Pt$_{4}$Tl$_{2}$Bi$_{3}$Br$_{3}$, two-dimensional (2D) nanosheet, lattice parameters set to Pt$_{4}$Tl$_{2}$Bi$_{3}$I$_{3}$ values by HSE06@PBE (remark: doubtful) => E$_{vac}$ − E$_{VBM}$ 5.5 eV
Sn3PbS2Se2, sheet, +1.5% biaxial strain in its plane by optB88-vdW (remark: doubtful) => E$_{vac}$ − E$_{VBM}$ 4.7 eV